First-principles data

Q: What does PET-OMat-S (machine-learned potential) give for a neutral S vacancy (next to 1 Hf and 2 Nb) in SnHfNb2S8 (space group P2/m) (24-atom cell, from the pure elements) (remark: doubtful: it includes the strain energy of another functional's geometry)?
A: The defect formation enthalpy ΔHf is 2.47 eV.

Q: What does DFT-r2SCAN give for the neutral V_Sb defect (site 1 of 3) in monoclinic ordered InAs0.25Sb0.75 (space group Pm, No. 6) (supercell size: 32 atoms, reference: pure elements)?
A: The defect formation enthalpy ΔHf is 2.57 eV.